Calculated properties

Within PET-OMAD-S (machine-learned potential), Ge2 Pb1 Si1 in P3m1, No. 156 is found to have a volume of 26.0 Å³ per atom.